Calculated properties

According to r²SCAN+rVV10, initially bare Ir(111), after adsorbing 11.8 H per nm² (0.76 nm² cell) (remark: from a provisional projection) has a mean ICOHP of the intact back bonds to Ir after the modification (surface Ir bonded to 1 H of the added atoms) of -1.43 eV.